Simulation summary

compound; space group; case; method; d_min(Sn–W), q = -2 [angstrom]; Sn dopant offset from the lattice site at q = -2 [angstrom]
2H-WS2; P63/mmc; Sn on S's site; DD-RSH-CAM; 2.78; 0.48